Simulation summary

Li2ZnGe3 (P3m1) by r2SCAN meta-GGA => shear modulus 32.8 GPa, Young's modulus 83 GPa
MnRhSi (Pnma) by r2SCAN meta-GGA => shear modulus 77 GPa, Young's modulus 198 GPa